GaInBi2 (#40) | PET-OMAD-S (machine-learned potential) (remark: without LO-TO splitting) | highest phonon wavenumber at q = 0 (without LO–TO splitting) 172 cm⁻¹
La2Cu2O5 (#84) | MACE-MPA-0 (machine-learned potential) | formation enthalpy -2.3 eV per atom
Rb4Mg2SnSi (#38) | mBEEF | electron effective mass 0.19 m_e
Fe3Pt4In (#47) | hybrid DFT (HSE06) | density of electronic states g(E) within roughly 0.2 eV on either side of the Fermi level 0.283 states/eV per atom | near-E_F spin polarization -27.35 % | largest local magnetic moment (spin contribution) 3.544 μB